Simulation summary

r2SCAN+D3(BJ) run on monoclinic Ag2Hf2NbPO10 (C2, #5) (remark: doubtful: it includes the strain energy of another functional's geometry) finished: mixing energy relative to AgHfPO5 and AgHfNbO5 in the C2/c structure = 9.535 meV atom⁻¹